Computed values

La6CuSe5 (C2/m)
functional: r2SCAN
mean atomic volume: 28.5 Å^3/atom

monoclinic Fe5Co3B4 (Cm), Zn_Fe center (site 4 of 5), site fraction 1/15
functional: MS1
remark: doubtful: it includes the strain energy of another functional's geometry
substitution energy: 0.89 eV

trigonal Hf5S2Se6Te2 (P3m1), neutral V_Se center (site 1 of 6), relative to the pure elements, supercell of 45 atoms
functional: r2SCAN+D3(BJ)
E_form: 4.22 eV

tetragonal Tl2ZnSiTe4 (I-42m), (100) surface, film thickness 4.2 Å
functional: HSE06
calculated lowest direct bandgap: 1.234 eV

monoclinic ZnInF5 (C2/c), neutral In_Zn center, 28 atoms/cell
functional: r2SCAN
mean radial displacement of the defect's first coordination shell (positive outward): 0.063 Å
largest displacement magnitude among host-lattice atoms: 0.311 Å

ScPtGa (Pnma), (010) surface, 8.7 Å film
functional: LDA
remark: doubtful: it includes the strain energy of another functional's geometry
surface energy per unit area: 1.87 J m-2

monoclinic Ga2Si2O7 (P2_1/c)
functional: PBEsol
remark: doubtful
harmonic average of the effective mass of holes over crystal directions: 4.548 m0

monoclinic Au3Cu7 (C2/m)
functional: HSEsol
average DOS within approximately ±0.2 eV of the Fermi level: 0.222 states/eV per atom

tetragonal Pd5SnTe2 (I4/mmm), two-dimensional (2D) nanosheet, 1L
functional: optB88-vdW
remark: doubtful
work function Φ: 4.32 eV

monoclinic Ga6P5Sb (Cm), neutral Ga_P center (site 3 of 3), 36 atoms/cell
functional: PBEsol
calculated energy of the lowest unoccupied state relative to the highest occupied state: 0.000 eV

rhombohedral RbCl3 (R-3m)
functional: TM
remark: doubtful: it includes the strain energy of another functional's geometry
E_f: -1.07 eV/atom

ScAsSe (Pnma), (001) surface, 4.5 Å film
functional: HSE06
conduction band minimum below the vacuum level: 4.95 eV

monoclinic Li3BiO4 (P2/c), F_O center (6-fold site), 12.5% F-doped
functional: r2SCAN
unit cell dimension a: 5.491 Å
b-axis length: 6.137 Å
lattice parameter c: 5.542 Å
average bond length at the dopant site (6 nearest neighbors): 2.297 Å
ΔV_atom/V_atom: 5.122 %

tetragonal Y2Ir3GaSi4 (P-4m2), neutral V_Si center (site 3 of 3), 30 atoms/cell
functional: r2SCAN
remark: doubtful: the average over energy may be far from the value at the Fermi level itself, and can even change the other way
average DOS within approximately ±0.4 eV of the Fermi level: 0.462 states/eV per atom

Ag2Te3 (Immm), (001) surface, 9.9 Å film
functional: PBEsol
surface energy per unit area: 0.18 J m-2

monoclinic NaLiZnSe2 (C2/m), (110) surface, film thickness 11.4 Å
functional: HISS
VBM depth below vacuum: 6.02 eV

In4AlAs3Sb2 (R3m), (11-20) surface, 6.5 Å film
functional: optPBE-vdW
calculated lowest direct bandgap: 0.574 eV

trigonal Rb2LiAlH6 (P-3m1), neutral F_i center, relative to the pure elements, supercell of 60 atoms
functional: r2SCAN+D3(BJ)-ATM
remark: doubtful: it includes the strain energy of another functional's geometry
E_form: -3.39 eV

AlB2-type HfB2 (P6/mmm), neutral O_i center, in the hafnium-rich limit, using a cell of 24 atoms
functional: PBEsol
E_form: 2.05 eV

tetragonal YCuIn5 (P4/mmm)
functional: r2SCAN
average DOS within approximately ±0.4 eV of the Fermi level: 0.394 states/eV per atom

tetragonal Ni2B (I4/mcm), Sc_Ni center, site fraction 1/16
functional: LDA
substitution energy: -0.19 eV

orthorhombic LaCuO3 (Pbcm)
functional: PBEsol
E_f: -2.08 eV/atom

tetragonal SrNi2Si2 (I4/mmm), neutral V_Ni center, 25 atoms/cell
functional: r2SCAN+rVV10
average DOS within approximately ±0.4 eV of the Fermi level: 0.542 states/eV per atom

rhombohedral V2CGe (R3m), neutral Vac_C center, relative to the pure elements, supercell of 28 atoms
functional: r2SCAN+rVV10
remark: doubtful: it includes the strain energy of another functional's geometry
E_form: 2.01 eV